Computed values

wurtzite gallium(III) nitride (space group P6₃mc, no. 186), Mn–Sc defect pair (MnGa–ScGa), charge -1, spin 5/2, about Cs symmetry, nucleus: Mn with 4 N at 2.06 to 2.08 Å, part of the defect and with the most spin / DD-PBE0 on HSE06 geometries (remark: not checked against measurements) / ⁵⁵Mn quadrupole coupling constant CQ: -2.15 MHz